Simulation summary

Within HSE06, vanadium on Ti's site in free-standing monolayer TiS3 (remark: a hybrid suits the metal reservoir poorly; a lower bound, as the guest's own compounds aren't counted; not checked against measurements) is found to have a formation energy at q = 0 under titanium-rich conditions with body-centered cubic vanadium as the V source of 1.15 eV and a formation energy at q = 0 under sulfur-rich conditions with body-centered cubic vanadium as the V source of -3.34 eV.
the fragmentation of surface-bound SiH₃CH₃ into surface-bound CH₃ and SiH₃ on CoSi(100) with Co/Si termination and a pre-existing Si adlayer of 13.7 atoms nm⁻² (lateral cell area: 1.17 nm²) was studied in optB88-vdW//rev-vdW-DF2 (remark: not checked against measurements), where its reaction energy for separately adsorbed reactants and products equals -1.11 eV.
Within r2SCAN, vanadium replacing lanthanum in hexagonal La₂O₃ (space group P3̄m1, #164) (N↑ − N↓ equivalent to 0 μB at q = +2 and 1 μB at q = +1) (remark: this method missed its lab check) is found to have a trap level Et − Ev (2+/1+) of 2.17 eV and a trap depth Ec − Et (2+/1+) of 2.06 eV.
Within rev-vdW-DF2, OH on the (321) surface of molybdenum precovered with 1.2 C₆H₆ species per nm² (lateral cell area: 1.67 nm²) is found to have a shortest O-Mo distance (adsorbate O, surface Mo) of 2.08 Å and an O-H bond length of the adsorbed species of 0.98 Å.
bond cleavage in CO₂* forming CO* + O* on Si-terminated tetragonal MoSi₂(112) after preadsorption of 7.3 O atoms nm⁻² (lateral cell area: 1.24 nm²) was studied in harmonic transition-state theory on r2SCAN+rVV10//rev-vdW-DF2 (remark: the same calculation in rev-vdW-DF2 missed its lab check on clean surfaces' barriers; the layer has a lower arrangement that the search missed; the surface itself rearranges; counts from the reactant's rearranged layer; the top may be too high, as its layer is in a higher form than the reactant's; may include a further rebuilding of the surface; any barrier to entering the layer is left out; only an estimate, as no saddle converged), where its log10 of the probability of reaction per impinging gas molecule at 300 °C, provided the layer does not block it equals -4.4.
the clean NiAl(110) surface with an adsorbed Au_2 cluster (lowest-energy structure found, unreacted with the surface) was studied in r2SCAN+rVV10 (remark: this method missed its lab check), where its energy gain per atom on clustering of isolated adatoms (positive if clustering is favourable) equals 0.04 eV, its detachment energy of one atom to an isolated adatom equals 0.08 eV, its formation energy per atom with respect to bulk metal equals 0.13 eV and its average binding energy per atom of the supported cluster, free-atom reference (positive = bound) equals 3.69 eV.
The F(O)–Si(Hf) complex in ZrHfO₄ (space group Pc, #7) (polar orthorhombic phase, Hf and Zr in alternate (001) planes, charge 0, spin 1/2, on the O site with 2 Hf and 1 Zr at a mean 2.11 Å, about C1 symmetry, nucleus: Zr with 7 O at 2.10 to 2.29 Å, 3.3 Å from the atom with the most spin) was studied in HSE06 (remark: this charge is never the stable one), where its quadrupolar coupling constant of ⁹¹Zr equals 18.7 MHz, its η equals 0.17, its N↑ − N↓ in the atom's Voronoi cell equals 0.008 electrons, its s contribution to the site's PAW-sphere spin magnetisation equals 0.002 electrons and its d-projected spin magnetization within the atom's PAW sphere equals 0.006 electrons.
A C atom (in C6H17HfN3; bonded to 3 H and N; 4.6 Å above the adsorbate-free surface's top heavy atom; one of 3 alike) of reacted Hf(NMe2)4 (split into C6H17HfN3 (on N and Si), H (on N) and C2H6N (on Si)) on pristine β-Si₃N₄(101̄0) (surface coverage 0.76 nm⁻²) was studied in r2SCAN+rVV10 (remark: other products may be lower), where its r(C-H) equals 1.10 Å and its r(C-N) equals 1.45 Å.